First-principles data

formula & space group & functional & 5p orbital population per Sn atom (occupied states) & E$_{F}$-referenced center of mass of the occupied Sn 5p partial DOS [eV] \\
\hline
Mg3Ga3Sn & Cmmm & DFT (r2SCAN) & 3.3 & -2.90 \\